formula, space group, case, method, remark, result
wurtzite magnesium telluride, P6₃mc, +0.75% biaxial strain in the (0001) plane, PET-OMAD-S+D3(BJ) (machine-learned potential), -, E_strained − E_unstrained 0.668 meV/atom; mean in-plane stress σ_∥ (positive = tensile) 0.442 GPa
MgCdZn₄Se₂Te₄, C222, +1.2% shear strain between [100] and [010], SevenNet-0+D3(BJ) (machine-learned potential), -, E_strained − E_unstrained 0.220 meV/atom; shearing stress (τ) 0.210 GPa
double perovskite Ba₂ScSbO₆, -, "+2.25% biaxial strain in the (001) plane, other dimensions held", PET-OMAD-S (machine-learned potential), -, E_strained − E_unstrained 13.89 meV/atom; mean in-plane stress σ_∥ (positive = tensile) 6.746 GPa
BiN2F5, Immm, +1.2% shear strain between [010] and [100], rVV10, -, E_strained − E_unstrained 0.057 meV/atom; shearing stress (τ) 0.087 GPa
cadmium hafnate, R3̄, +0.8% biaxial strain in the (10-10) plane, PET-OMAD-S (machine-learned potential), -, E_strained − E_unstrained 0.962 meV/atom; mean in-plane stress σ_∥ (positive = tensile) 1.468 GPa
AlBN₂, Pmc2₁, -3.6% biaxial strain in the (100) plane, PET-OMat-S (machine-learned potential), -, E_strained − E_unstrained 43.48 meV/atom; mean in-plane stress σ_∥ (positive = tensile) -24.28 GPa
orthorhombic tridymite (silica), C222₁, "+1% biaxial strain in the (001) plane, other dimensions held", GGA-PBEsol, -, E_strained − E_unstrained 0.556 meV/atom; mean in-plane stress σ_∥ (positive = tensile) 0.582 GPa
rock-salt cadmium sulfide, -, +1% uniaxial strain along [111], GGA-PBEsol, -, E_strained − E_unstrained 0.544 meV/atom; longitudinal stress in uniaxial tension (+) or compression (−) 0.908 GPa
CaGaAlSe₂S₂, P2₁, -0.8% biaxial strain in the (010) plane, LDA, -, E_strained − E_unstrained -0.225 meV/atom; mean in-plane stress σ_∥ (positive = tensile) -0.567 GPa
Sr3InO, Pm-3m, -2% biaxial strain in the (001) plane, GGA-PBEsol, doubtful, E_strained − E_unstrained 3.237 meV/atom
inverse perovskite Ti₃InN, -, "+2% biaxial strain in the (001) plane, other dimensions held", GGA-PBEsol, -, E_strained − E_unstrained 11.14 meV/atom; mean in-plane stress σ_∥ (positive = tensile) 6.142 GPa
zinc-blende mercury telluride, -, -1.5% uniaxial strain along [110], GGA-PBEsol, -, E_strained − E_unstrained 0.871 meV/atom; longitudinal stress in uniaxial tension (+) or compression (−) -0.563 GPa
Y₂H₂SeS₃, Pm, -1.5% uniaxial strain along [010], optB88-vdW, -, E_strained − E_unstrained 1.162 meV/atom; longitudinal stress in uniaxial tension (+) or compression (−) -1.151 GPa
Mg₂EuAs₂, P3̄m1, -1.5% biaxial strain in the (0001) plane, CHGNet 0.3.0 (machine-learned potential), -, E_strained − E_unstrained 2.625 meV/atom; mean in-plane stress σ_∥ (positive = tensile) -1.166 GPa
CsBi₂F₇, Cmmm, -0.75% uniaxial strain along [001], optB88-vdW, -, E_strained − E_unstrained 0.429 meV/atom; longitudinal stress in uniaxial tension (+) or compression (−) -0.890 GPa
Hf₂SnS₄Se₂, P3̄m1, +1.8% shear strain between [0001] and [1-100], vdW-DF-cx, -, E_strained − E_unstrained 0.204 meV/atom; shearing stress (τ) 0.154 GPa